Compound; Space group; System; Functional; Remark; Result; lab value
NbW4Mo; P3m1; -; HSE06; -; calculated Eg 0.00 eV; -
cobalt monoboride; Pnma; applied [001]–[010] shear of +4.5%; MACE-MPA-0 (machine-learned potential); without LO-TO splitting; ω_max(Γ) 682 cm-1; -
iron monoboride; Pnma; fixed VB cell; HSE06; "doubtful; without LO-TO splitting"; ω_max(Γ) 945 cm-1; -
Fe2Pt3Mn; C2/m; -; PET-OMat-S (machine-learned potential); not the ground state; "polycrystalline shear modulus in the Voigt-Reuss-Hill approximation 69.97 GPa; polycrystalline Young's modulus (Hill) 183.8 GPa; polycrystalline Poisson's ratio ν (Hill average) 0.313; longitudinal wave speed cL in a polycrystal 4.208 km/s; transverse elastic wave velocity in the polycrystal 2.193 km/s; θD^el 301.0 K"; -
SnPAsO6; P312; -; r²SCAN; -; volume 11.7 A^3/atom; -
BaCo2Ge2; I4/mmm; on the lattice of CaCo2Ge2; r²SCAN; without LO-TO splitting; ω_max(Γ) 343 cm-1; -
rock-salt ZnO; Fm-3m; -; GW (G0W0@PBE); -; calculated Eg 2.20 eV; ZnO (hexagonal): band gap 3.3 eV (4 K, direct)
ordered AlP0.5Sb0.5; Pmc2_1; +1% (001) biaxial strain, out-of-plane dimension fixed; HSE06; -; calculated Eg 1.44 eV; -